{"compound": "calcium platinum silicide (CaPt₄Si₂)", "space_group": "P4₂/mnm, tetragonal", "method": "r2SCAN", "density ρ [g/cc]": 12.69, "energy above the convex hull of competing phases [meV/atom]": 50, "cohesive energy [eV/atom]": 5.80, "total density of states (TDOS) at EF [per eV per atom]": 0.43}
{"compound": "TlSe-type InTlS₂", "space_group": "I4/mcm, tetragonal", "method": "r2SCAN", "density ρ [g/cc]": 6.09, "energy above the convex hull of competing phases [meV/atom]": 18, "cohesive energy [eV/atom]": 3.28}
{"compound": "titanium molybdenum carbide (Ti₂Mo₂C₃)", "space_group": "C2/m, monoclinic", "method": "r2SCAN", "density ρ [g/cc]": 6.78, "energy above the convex hull of competing phases [meV/atom]": 35, "cohesive energy [eV/atom]": 6.83, "total density of states (TDOS) at EF [per eV per atom]": 0.35}
{"compound": "Mn-Fe-Al compound MnFeAl₄", "space_group": "Cmmm, orthorhombic", "system": "spin-paired calculation", "method": "r2SCAN", "density ρ [g/cc]": 4.76, "cohesive energy [eV/atom]": 3.86, "total density of states (TDOS) at EF [per eV per atom]": 1.401}
{"compound": "BaSm2O4", "space_group": "Pnma", "method": "r2SCAN", "density ρ [g/cc]": 7.17, "energy above the convex hull of competing phases [meV/atom]": -27}
{"compound": "FeMgSiO₄ olivine", "method": "r2SCAN+U", "density ρ [g/cc]": 3.81, "energy above the convex hull of competing phases [meV/atom]": 0}
{"compound": "lanthanum gallium ruthenium oxide (La₇Ga₁₆RuO₃₆)", "space_group": "P1, triclinic", "method": "r2SCAN", "density ρ [g/cc]": 5.97, "energy above the convex hull of competing phases [meV/atom]": 75, "cohesive energy [eV/atom]": 5.51}
{"compound": "Sc4IrIn3", "space_group": "P4/mmm", "method": "r2SCAN+rVV10", "density ρ [g/cc]": 7.29, "energy above the convex hull of competing phases [meV/atom]": 80, "cohesive energy [eV/atom]": 4.66, "total density of states (TDOS) at EF [per eV per atom]": 0.40}
{"compound": "Mn-Fe compound Mn₃Fe", "space_group": "P4/mmm, tetragonal", "method": "r2SCAN", "density ρ [g/cc]": 7.00, "energy above the convex hull of competing phases [meV/atom]": 49, "cohesive energy [eV/atom]": 3.54, "total density of states (TDOS) at EF [per eV per atom]": 0.44}
{"compound": "Ti-Mo-Hg compound Ti₂MoHg", "space_group": "P4/mmm, tetragonal", "method": "r2SCAN", "density ρ [g/cc]": 9.54, "energy above the convex hull of competing phases [meV/atom]": -49, "cohesive energy [eV/atom]": 4.05, "total density of states (TDOS) at EF [per eV per atom]": 0.77}
{"compound": "calcium zinc oxide (CaZn₂O₃)", "space_group": "Immm, orthorhombic", "method": "r2SCAN", "density ρ [g/cc]": 5.26, "energy above the convex hull of competing phases [meV/atom]": 111, "cohesive energy [eV/atom]": 4.29}
{"compound": "antiperovskite Co3SnC", "space_group": "Pm-3m", "method": "r2SCAN", "density ρ [g/cc]": 9.13, "energy above the convex hull of competing phases [meV/atom]": 148, "cohesive energy [eV/atom]": 4.86, "total density of states (TDOS) at EF [per eV per atom]": 0.33}
{"compound": "CdKAsO₄", "space_group": "Pnma, orthorhombic", "method": "r2SCAN", "density ρ [g/cc]": 4.77, "energy above the convex hull of competing phases [meV/atom]": 7, "cohesive energy [eV/atom]": 3.91}
{"compound": "indium vanadium oxide (InV₂O₆)", "space_group": "C2/m, monoclinic", "method": "r2SCAN", "density ρ [g/cc]": 5.05, "cohesive energy [eV/atom]": 5.56}
{"compound": "ordered Ta₀.₄Nb₀.₆", "space_group": "Fmmm, orthorhombic", "method": "MS2", "density ρ [g/cc]": 12.01, "total density of states (TDOS) at EF [per eV per atom]": 1.38}
{"compound": "GaMgGeN₃", "space_group": "Cc, monoclinic", "method": "r2SCAN", "density ρ [g/cc]": 4.97, "energy above the convex hull of competing phases [meV/atom]": 10, "cohesive energy [eV/atom]": 4.50}
{"compound": "V64IrSi31C32", "space_group": "P-6m2", "system": "no spin", "method": "r2SCAN", "density ρ [g/cc]": 5.45, "cohesive energy [eV/atom]": 6.01, "total density of states (TDOS) at EF [per eV per atom]": 0.53}
{"compound": "sodium zirconium telluride (NaZr₅Te₁₀)", "space_group": "P1̄, triclinic", "method": "r2SCAN+rVV10", "density ρ [g/cc]": 5.73, "energy above the convex hull of competing phases [meV/atom]": 5, "cohesive energy [eV/atom]": 4.58, "total density of states (TDOS) at EF [per eV per atom]": 0.36}
{"compound": "Pd₃P₂S₈", "space_group": "P3̄m1, trigonal", "method": "r2SCAN+rVV10", "density ρ [g/cc]": 3.57, "cohesive energy [eV/atom]": 3.84}
{"compound": "Ni2GaGe3", "space_group": "C2221", "method": "r2SCAN", "density ρ [g/cc]": 7.73, "energy above the convex hull of competing phases [meV/atom]": 52, "cohesive energy [eV/atom]": 4.15, "total density of states (TDOS) at EF [per eV per atom]": 0.23}
{"compound": "tin telluride (Sn₂Te₃)", "space_group": "R3̄m, rhombohedral", "method": "r2SCAN", "density ρ [g/cc]": 6.28, "energy above the convex hull of competing phases [meV/atom]": 2, "cohesive energy [eV/atom]": 2.88, "total density of states (TDOS) at EF [per eV per atom]": 0.53}
{"compound": "Ca₃CuZr₄As₈O₃₂", "space_group": "Fmm2, orthorhombic", "method": "B3LYP", "density ρ [g/cc]": 4.64, "energy above the convex hull of competing phases [meV/atom]": 56}
{"compound": "Lu2Co2P2N", "space_group": "C2/m", "method": "r2SCAN", "density ρ [g/cc]": 9.46, "energy above the convex hull of competing phases [meV/atom]": 270, "cohesive energy [eV/atom]": 5.28, "total density of states (TDOS) at EF [per eV per atom]": 0.45}
{"compound": "V₇IrCu₁₆Cs₈Se₃₂", "space_group": "P1, triclinic", "method": "r2SCAN+rVV10", "density ρ [g/cc]": 5.16, "energy above the convex hull of competing phases [meV/atom]": 29, "cohesive energy [eV/atom]": 3.92}